Simulation summary

At the ωB97M-V/C-PCM//B3LYP-D4 level, Si-N bond breaking by H2O (H₂SO₄-assisted, aqueous, Si3N4 cluster model Si(NHSiH₃)₂F-NHSiH₃) (microsolvated by 3 additional H2O, c(preassociated etchant) = 1 mol/L, associative path) (remark: this method missed its lab check; no saddle was found, so a constrained structure stands in for it) shows a free energy of the Si–O bond-forming transition state TS1 relative to the isolated reactants at 25 °C of 35.7 kJ/mol.

At the HSE06 on r2SCAN geometries level, an In atom (bonded to 5 O at 2.10 to 2.22 Å) in amorphous In-Ga-Zn-O (In:Ga:Zn = 4:1:1) (sample 6, generated by quenching, no defect introduced) (remark: such values missed their lab check, which had only other elements; a learned potential made the glass) shows a ¹¹⁵In C_Q of 322 MHz.